Simulation summary

compound & space group & system & method & result \\
\hline
Au$_4$Al(001) slab & P2$_1$3, no. 198 & 13.8 Å film & DFT (r2SCAN) & near-Fermi-level density of states (DOS, window half-width ≈ 0.2 eV) 0.304 states/eV per atom \\
cubic Br$_6$Fr$_2$W & #225 & - & DFT-PBEsol & near-Fermi-level density of states (DOS, window half-width ≈ 0.2 eV) 1.267 states/eV per atom; arithmetic mean of the Voigt and Reuss shear moduli 5.94 GPa; E$_{VRH}$ 15.24 GPa; elastic stiffness constant C$_{11}$ 17.46 GPa; elastic stiffness constant C$_{12}$ 8.73 GPa; elastic stiffness constant C$_{44}$ 7.31 GPa \\
Nb$_4$Mo(110) slab & I4/m, no. 87 & 10.3 Å film & hybrid DFT (HSE06) & near-Fermi-level density of states (DOS, window half-width ≈ 0.2 eV) 0.782 states/eV per atom \\
Mg$_2$Y$_3$ & P4/mmm, no. 123 & - & hybrid DFT (HSE06) & near-Fermi-level density of states (DOS, window half-width ≈ 0.2 eV) 0.966 states/eV per atom \\
WRh$_2$Co(100) slab & Ama2, no. 40 & 8.5 Å film & optB88-vdW & near-Fermi-level density of states (DOS, window half-width ≈ 0.2 eV) 0.937 states/eV per atom; spin polarization ratio near the Fermi energy -19.09 %; maximum spin magnetic moment on a single atom 0.872 μB \\
Ba$_3$LaO$_4$ & I4/mmm, no. 139 & - & DFT-PBEsol & near-Fermi-level density of states (DOS, window half-width ≈ 0.2 eV) 0.231 states/eV per atom; arithmetic mean of the Voigt and Reuss shear moduli 40.70 GPa; E$_{VRH}$ 105.9 GPa; elastic stiffness constant C$_{11}$ 155.0 GPa; elastic stiffness constant C$_{12}$ 58.24 GPa; elastic stiffness constant C$_{13}$ 56.46 GPa \\
ZrAu$_2$(100) slab & I4/mmm, no. 139 & 8.9 Å film & DFT (r2SCAN) & near-Fermi-level density of states (DOS, window half-width ≈ 0.2 eV) 0.587 states/eV per atom \\
Mg4Au2Sn & R-3m & (0001) surface, 7.7 Å film & hybrid DFT (HSE06) & near-Fermi-level density of states (DOS, window half-width ≈ 0.2 eV) 0.248 states/eV per atom \\
PdNiSb(110) slab & F-43m, no. 216 & 8.3 Å film & WC & near-Fermi-level density of states (DOS, window half-width ≈ 0.2 eV) 0.787 states/eV per atom \\
CaFeNiSi$_2$(100) slab & I-4m2, no. 119 & 5.8 Å film & DFT (r2SCAN) & near-Fermi-level density of states (DOS, window half-width ≈ 0.2 eV) 0.552 states/eV per atom; spin polarization ratio near the Fermi energy -2.82 %; maximum spin magnetic moment on a single atom 2.489 μB \\
AgZn4 & C2/m & (110) surface, 10.5 Å film & HSEsol & near-Fermi-level density of states (DOS, window half-width ≈ 0.2 eV) 0.247 states/eV per atom \\
WOF3 & Cmcm & - & rVV10 & near-Fermi-level density of states (DOS, window half-width ≈ 0.2 eV) 0.860 states/eV per atom \\
TaMoSe$_4$ & Pmma, no. 51 & isolated sheet, 1 layer & HSE06+D3(BJ) & near-Fermi-level density of states (DOS, window half-width ≈ 0.2 eV) 0.382 states/eV per atom \\
RhNi$_2$Zn$_3$(101) slab & P4/mmm, no. 123 & 11.0 Å film & DFT (r2SCAN) & near-Fermi-level density of states (DOS, window half-width ≈ 0.2 eV) 0.475 states/eV per atom \\
WIr$_2$Ga(110) slab & P4/mmm, no. 123 & 8.0 Å film & DFT-PBEsol & near-Fermi-level density of states (DOS, window half-width ≈ 0.2 eV) 0.705 states/eV per atom \\
ScAuIn(10-10) slab & P6$_3$/mmc, no. 194 & 12.4 Å film & HISS & near-Fermi-level density of states (DOS, window half-width ≈ 0.2 eV) 0.465 states/eV per atom \\